RPBE gives orthorhombic Ni$_2$InSb (Pmn2$_1$, orthorhombic) ([001] axis strained by -4.5%, remaining dimensions unchanged) a near-Fermi-level density of states (DOS, window half-width ≈ 0.2 eV) of 0.502 states/eV per atom, a strain energy of 13.12 meV/atom and a σ$_{uniaxial}$ (tensile > 0) of -5.594 GPa.

LAK predicts that orthorhombic PdNiGe$_2$ (Pmn2$_1$, orthorhombic) (+1% uniaxial deformation along [001]) has a near-Fermi-level density of states (DOS, window half-width ≈ 0.2 eV) of 0.291 states/eV per atom.

PBE predicts that rhombohedral InBSb$_2$ (R3m, rhombohedral) has a near-Fermi-level density of states (DOS, window half-width ≈ 0.2 eV) of 0.173 states/eV per atom and an average Fermi velocity of 4.288 10⁵ m/s.

PBEsol predicts that W2Si3C5 (R3m) (-2% uniaxial strain along [0001]) has a near-Fermi-level density of states (DOS, window half-width ≈ 0.2 eV) of 0.283 states/eV per atom, a strain energy of 5.879 meV/atom and a σ$_{uniaxial}$ (tensile > 0) of -8.441 GPa.